Calculated properties

Formula	Space group	Method	Mean atomic volume [A^3/atom]
BaTe2O6	Cmcm	DFT-r2SCAN	14.7
AuSc3O	Imma	r2SCAN+rVV10	16.5
Sc9Ni5Ge8	Immm	DFT-r2SCAN	16.9
GeAs2Te4	R-3m	r2SCAN+rVV10	27.5